According to HSE06, a cadmium atom occupying a niobium lattice site (Cd_Nb) in ferroelectric LiNbO3 (remark: a charge may not be stable; a further charge may be stable) has a lowest stable charge of -3 e.

According to BEEF-vdW on rev-vdW-DF2 geometries, an ordered monolayer of the alcohol C18H38O (R-OH → RO* + H*, R = octadecyl, H* on a surface anion) on uncovered (110) surface of SnO2 with the rutile structure (remark: this kind of calculation missed its lab check; sensitive to the slab's thickness; at one density or more, protons moved, so the layer isn't quite the equation's product) has a packing density with the lowest energy per molecule (out of 2.33, 3.11 and 4.66) of 2.33 molecules/nm².

At the PBEsol level, the band of the O-H stretch of weakly hydrogen-bonded OH bonded to Si (the 3rd highest in wavenumber of 3 such; one mode per cell) at the reacting site after the step O-H* + HfI4 → O-HfI3* + HI on alpha-cristobalite SiO2 (101) surface carrying 4.9 × 10¹⁴ single silanols/cm² (1.6 nm² cell) (remark: not checked against measurements; the product may have lower forms) shows an infrared intensity (per cell, field normal to the surface) of 130 km/mol.

According to HSE06, the tantalum–zirconium complex (Ta_Hf–Zr_Hf) in polar orthorhombic HfO2 (Pca21) (charge 0, spin 1/2, about C1 symmetry, nucleus: O with 3 Hf at 2.03 to 2.14 Å, 3.47 Å from the atom with the most spin) (remark: the electron may be partly the host's own) has a net p spin on the atom (in its PAW sphere) of 0.003 electrons.

At the r2SCAN+rVV10//rev-vdW-DF2 level, the reaction AlH2(dmap)* → AlH(dmap)* + H* on Al/Cu-terminated θ-CuAl2(101) (dmap: 1-dimethylamino-2-propoxide) (remark: this method puts whole depositions too far uphill; a bond is so stretched that an adsorbate may be little more than its pieces) shows a reaction energy (each species adsorbed separately) of -0.36 eV.

According to HSE06 on r2SCAN geometries, an O atom (bonded to 1 Ga and 3 Zn; 3.88 Å from the defect) at interstitial H (charge -1; as H on metal; nearest metals Zn at 1.7 Å, Zn at 1.8 Å, Zn at 1.9 Å, Zn at 2.6 Å and Zn at 3.3 Å) in amorphous oxide of Ga and Zn in the atomic ratio 1:2 (remark: such values missed their lab check; a learned potential made the glass; usually not the lowest form at this charge) has a quadrupole coupling C_Q of ¹⁷O of -2.76 MHz.

According to PBEsol on r2SCAN+rVV10 geometries, a polar o-phase (Pca21) Hf0.5Zr0.5O2 (010) film with 6 layers of metal ions and vacuum on both sides (polar axis c, Hf and Zr in alternate planes, 2×1 cell, bare, doped with 2 Gd for Hf and 1 O vacancy per 53 Å² cell, dopants in the second cation layer) (remark: the same calculation in r2SCAN+rVV10 missed its lab check; includes a move of the O vacancy to the surface; the doped film is only metastable with the dopants in the middle; includes a rearrangement of a face with the dopants in the middle) has a segregation energy from the film's middle (negative if favorable) of 0.066 eV per Gd.

At the r2SCAN level, a Zn atom (bonded to 4 O; 2.66 Å from the defect) at interstitial H (charge -1; as a hydroxyl; nearest metals Zn at 2.5 Å, Zn at 2.6 Å, Zn at 2.7 Å, In at 2.9 Å and Zn at 3.2 Å) in amorphous oxide of In and Zn in the atomic ratio 1:1 (remark: not checked against measurements; a learned potential made the glass; it may ionize in a larger cell; metals trap two of the electrons, and in HSE06 such forms are almost never as stable as charge +1; without the cell's charged background, about 0.2 eV higher per unit of positive charge; with the core hole its sign may differ) shows an initial-state Zn 1s binding-energy shift (relative to its element's mean in the defect-free film) of 0.04 eV and an initial-state Zn 1s binding-energy shift (relative to the same atom without the defect) of 0.06 eV.

At the LDA level, Ruddlesden-Popper Ba4Ti3O10 (stress-free, space group Fmm2, the ideal Ruddlesden-Popper cell's axes a ≤ b) (remark: not checked against measurements; the cell is polar, so this may be a frozen ferroelectric's response) shows an ionic polarization from formal charges of 9.5 μC/cm².

At the DD-r2SCAN level, a nitrogen atom occupying an oxygen lattice site (N_O) in cubic Sc2O3 (net spin 1 μB at charge +4 and 2 μB at charge +3, in a metastable form at charge +4) (remark: may be a broken-symmetry spin state; one charge is never the lowest (negative U); an unsure charge correction; such values missed their lab check) shows a vertical emission energy if radiative (electron capture at charge +4) of 4.69 eV and a vertical photoionization energy (hole release from charge +4) of 2.02 eV.

At the optB88-vdW//rev-vdW-DF2 level, the reaction Si3H8* → SiH3SiHSiH3* + H* on Si-terminated MnP-type RhSi(011) (axes b < a < c) precovered with 4.4 CH2CHCH2 per nm² (1.58 nm² cell) (remark: not checked against measurements; the layer rearranges into a higher form than its reference, and a lower one may exist; a pose with a barely broken bond is lower; an adsorbed state may be short-lived) shows a reaction energy (each species adsorbed separately) of 0.28 eV.

According to G0W0@ωB97X-D3(BJ)//ωB97X-D3(BJ), gaseous Si(OEt)3 (name: triethoxosilicon) (remark: not checked against measurements) has a binding energy of occupied level 1 (counted from the highest, with levels of like energy grouped) of 7.8 eV, a binding energy of occupied level 2 (counted from the highest, with levels of like energy grouped) of 10.8 eV, a binding energy of occupied level 3 (counted from the highest, with levels of like energy grouped) of 11.5 eV, a binding energy of occupied level 4 (counted from the highest, with levels of like energy grouped) of 11.6 eV, a binding energy of occupied level 5 (counted from the highest, with levels of like energy grouped) of 11.8 eV and a binding energy of occupied level 6 (counted from the highest, with levels of like energy grouped) of 12.2 eV.